Simulation summary

r²SCAN+rVV10 run on MoHg₇As₆P₆O (P1, no. 1), (100) surface plane (remark: may be polar) finished: surface formation energy = 0.44 J m-2
r²SCAN+rVV10 run on KNa(HNO₃)₄(NO₃)₂ (P1, no. 1), nonmagnetic calculation finished: mass per unit volume = 2.13 g/cc, energy of cohesion = 3.73 eV/atom
r²SCAN+rVV10 run on Hg3CdO4 (C2) finished: calculated electronic band gap = 1.32 eV
r2SCAN run on YNiSi (yttrium nickel silicide) (Pnma, no. 62) finished: volume per atom = 17.0 Å3/atom